First-principles data

Formula, Symmetry, Functional, Shear modulus of elasticity [GPa], Young's modulus of elasticity [GPa], Poisson's ratio σ, ρ [g/cm^3], Bulk modulus under hydrostatic loading [GPa], Universal elastic anisotropy (AU)
Ca6CoN5, P63/mcm, r2SCAN meta-GGA, 39.6, 102, 0.29, 3.02, 82.8, 0.88
Ba4AsO, Cm, r2SCAN+rVV10, 6.9, 17.6, 0.28, 3.97, 12.5, 0.81
Ca3Ag2, P4/mbm, r2SCAN meta-GGA, 13.5, 35.9, 0.33, 3.87, 34.3, 0.62
La6Pd13Zn4, Im-3m, r2SCAN meta-GGA, 36.2, 97.4, 0.35, 8.98, 106, 0.49